According to r2SCAN meta-GGA, SrCaIrPtSn₄ (Amm2, orthorhombic) ((001) in-plane biaxial strain of +0.5%) has a volume of 23.8 Å³/atom.

According to EAM (force field), Ti₂Ag₅ (R-3m, rhombohedral) (P = 3 GPa) has a volume of 16.9 Å³/atom.

According to r²SCAN+rVV10, PbHgSe₂ (Amm2, orthorhombic) (P = 2 GPa) has a longest distance from Se to its first shell of neighbours of 2.983 Å and a change in volume of -4.532 %.

At the HSE06 hybrid DFT level, KIn₆ (Pm-3m, cubic) shows a lowest optical phonon at the zone centre (negative if imaginary) of -37.63 cm⁻¹.

At the mBEEF level, CrTl (Fd-3m) shows a magnetic moment of 0.00 μB/atom.

According to rVV10, CS₂ (P4₂/mnm, tetragonal) (P = 0.5 GPa) has a volume of 24.4 Å³/atom.

At the HSE06 hybrid DFT level, Fe₄N₃ (I4/mmm, tetragonal) (magnetic moments reversed on every other (100) plane) shows a magnetic moment of 0.00 μB/atom.

At the rSCAN level, AgAuNiSn (P3m1, trigonal) (P = 2.5 GPa) shows a computed band gap of 0.00 eV.

According to r²SCAN+D3(BJ), VSe₅ (Cmcm, orthorhombic) (spin-paired calculation) has a lattice constant a of 3.441 Å, a lattice constant b of 13.31 Å, a lattice constant c of 12.18 Å, a density of 5.307 g/cm³ and a mean distance to the nearest neighbour of 2.457 Å.

According to r2SCAN meta-GGA, FePdAl₂ (P4/mmm, tetragonal) has a density of states within about 0.2 eV of the Fermi level of 0.223 states/eV per atom, a mean Fermi velocity of 5.994 10⁵ m/s, a shear modulus (Hill average) of 108.5 GPa, a Young's modulus (Hill average) of 272.2 GPa, an elastic constant C11 of 306.1 GPa and an elastic constant C12 of 131.2 GPa.

According to TM, UBC (Cmcm, orthorhombic) ((001) in-plane biaxial strain of +2.4%) has a density of states within about 0.2 eV of the Fermi level of 1.169 states/eV per atom, an energy relative to the unstrained cell of 19.52 meV/atom and a mean in-plane stress, positive in tension of 10.93 GPa.

At the r2SCAN meta-GGA level, Ag₂BiGaSe₄ (P-1, triclinic) (P-1 configuration) shows a density of 6.314 g/cm³, a mean distance to the nearest neighbour of 2.519 Å, a lattice constant a of 7.665 Å, a lattice constant b of 7.827 Å and a lattice constant c of 8.284 Å.

According to PET-MAD-S 1.6 (machine-learned potential), Ag8Cd (I4/mmm) has a lowest optical phonon at the zone centre (negative if imaginary) of 84.24 cm⁻¹.

At the HSE06+D3(BJ) level, C₁₆H₂₄B₂P₂ (P-1, triclinic) (P = 1 GPa) shows an electron effective mass of 2.11 m_e.

At the AM05 level, K₂Li₂HfSe₄ (C2/m, monoclinic) (remark: doubtful) shows an electron effective mass of 0.43 m_e.

At the r2SCAN meta-GGA level, CoNi₅Cu₄ (P4/mmm, tetragonal) (under uniaxial strain of -2.4% in the [100] direction, other dimensions fixed) (remark: doubtful: the average over energy may be far from the value at the Fermi level itself, and can even change the other way) shows a density of states within about 0.2 eV of the Fermi level of 0.873 states/eV per atom.